[HSE06] an O vacancy with added H near the interface of amorphous La2O3 on amorphous SiO2, 1.8 Å into the amorphous La2O3 from interface 1 (remark: one site in one model; this method missed its lab check): isotropic La-139 hyperfine coupling of the atom with the most spin (charge state 0) = 131.1 MHz
[BEEF-vdW + harmonic transition-state theory on rescaled rev-vdW-DF2 geometries and vibrations] inward transport of atomic nitrogen at the ZrSi₂ (021) facet terminated by silicon, axes c < a < b, the most weakly bound atom of an adsorbed layer of 9.8 N atoms/nm² (6 per cell), with the others left on the surface, from its most stable site up to 2.58 Å deep to that 2.58 to 5.16 Å deep (remark: not checked against measurements; the layer reconstructs the surface, and other reconstructions may be lower; metastable, as a structure with one of the layer's atoms under the surface lies lower): log10 of the rate constant in s⁻¹ (200 °C) = -12.1, log10 of the rate constant in s⁻¹ (300 °C) = -7.7, log10 of the rate constant in s⁻¹ (400 °C) = -4.7
[r2SCAN] C on O's site with added H near the interface of amorphous HfO2 on amorphous In2O3, 6.4 Å into the amorphous In2O3 from interface 1 (remark: one site in one model; shallow levels aren't counted; includes a wider rearrangement of the stack): stable charge across the gap of amorphous In2O3 = 7 e
[r2SCAN] rutile MgF2 [P42/mnm], Rh on Mg's site: distance from the Rh atom to its nearest neighbour, F (charge -1) = 2.23 Å, displacement of the Rh atom from the lattice site (charge -1) = 0.00 Å
[r²SCAN+rVV10] antipolar Pbca Hf₀.₅Zr₀.₅O₂ (001) slab in vacuum (6 cation layers), 2 NH-for-O substitution(s) per 53 Å² surface cell on each side, layer-by-layer Hf/Zr ordering, indices of the 10.0 × 5.2 × 5.1 Å bulk cell (remark: not checked against measurements; the bare film is only metastable): energy change from the bare film (per O replaced by NH, taking up NH3 and giving off H2O, negative if favorable) = 1.124 eV
[r²SCAN + T-matrix] MgO [Fm-3m], B on O's site, charge +3, B relaxed off the site, like an interstitial beside a vacancy (remark: not checked against measurements; the defect's scattering is probably a little low; a charged defect's resonance can depend on the cell's size): lowest resonant phonon-scattering frequency (sharp or broad, from the scattering phase shifts) = 4.8 THz
[r²SCAN+rVV10] hydroxylated α-Al₂O₃(0001) surface with 15.3 bridging OH groups per nm², band of the C-C stretch of CH2 bonded to C and Si (mixed with the C-C stretch of CH3 bonded to C; rock of CH3 bonded to C; the lower in wavenumber of 2 such; one mode per cell) at the reacting site after the step O-H* + Si(nPr)Cl3 → O-Si(nPr)Cl2* + HCl, cell area 1.4 nm² (remark: the product may have lower forms): mean length of the stretching bonds = 1.533 Å, Cartesian force constant between the bond's two atoms (along the bond) = 16.8 eV/Å², share of the named motion in the band = 30 %
[r²SCAN on HSE06 geometries] 4H-silicon carbide, complex of Si-site vanadium and antisite C on the Si sublattice, 4H polytype, charge -1, spin 1, on the quasi-cubic site of Si and the quasi-cubic site of Si, about C1 symmetry, nucleus: Si with 4 C at 1.85 to 1.90 Å, 3.03 Å from the atom with the most spin: net spin on the atom (in its Voronoi cell) = 0.009 electrons
[HSE06 on r²SCAN+rVV10 geometries] zinc blende GaN co-doped with 8.33% Be and 8.33% Zr on the cation sites, zero stress, one Ga₄₀Be₄Zr₄N₄₈ special quasirandom structure (SQS) (remark: not checked against measurements): energy relative to the wurtzite phase = 13.6 meV per formula unit
[HSE06] m-zirconium dioxide, Ta_Zr–Cl_O complex, charge 0, spin 1, on the O site with 3 Zr at a mean 2.09 Å, about C1 symmetry, nucleus: Cl with 1 Ta at 2.36 Å, 2 Zr at 2.44 to 2.61 Å and 3 O at 2.65 to 2.71 Å, part of the defect, 2.36 Å from the atom with the most spin (remark: the isotropic part lacks core polarization; in a test radical the isotropic part was over 25% off the all-electron value): isotropic ³⁵Cl hyperfine coupling a = -3.40 MHz, axial ³⁵Cl hyperfine coupling b (A∥ = a + 2b) = -0.94 MHz
[r²SCAN on HSE06 geometries] C [Fd-3m], Ga on C's site, charge +1, spin 1, about C3v symmetry, nucleus: C with 3 C at 1.49 to 1.51 Å and 1 Ga at 1.82 Å, with the most spin, mean of 3 alike (remark: probably depends on the cell's size; in a test radical the isotropic part was over 25% off the all-electron value): isotropic ¹³C hyperfine coupling a = 15.4 MHz, axial ¹³C hyperfine coupling b (A∥ = a + 2b) = 12.1 MHz
[TASK on r²SCAN+rVV10 geometries] ferroelectric Pca2_1 HfO₂(001) film sandwiched between Mo(110) electrodes under short-circuit conditions, 8 cation planes thick, bcc Mo strained to fit the film, abrupt single-domain model, polarization counted from cubic fluorite, with 1/2 O added and 1/2 H added for each outermost cation at its top interface, polarized away from the top interface (remark: not checked against measurements): shift of the top interface's electron barrier from the stoichiometric interface's = 0.07 eV